CdZn4Se5 (space group I-4m2), (100) surface, 6.0 Å film by LDA => E_vac − E_VBM 5.69 eV
Ga4Te2SeS, germanium-on-gallium substitution (next to 1 Ga, 1 S and 2 Te) in a sheet, 6.25% Ge doping by PBE => calculated largest E_g near the Fermi energy 1.358 eV, calculated gap between the highest occupied and lowest unoccupied levels 0.000 eV